First-principles data

Within HSE, the Mg_Hf defect in monoclinic hafnium oxide in P21/c, no. 14 is found to have a total magnetic moment in charge state 0 of 0 μ_B and a total magnetic moment in charge state -2 of 0 μ_B.